Calculated properties

We ran r²SCAN on Y4Au6SiGe [Fmm2] and found that its formation energy from the elements is -0.89 eV per atom. When SnSeCNF [Pnma] is calculated with rev-vdW-DF2, the formation energy from the elements is -0.55 eV per atom.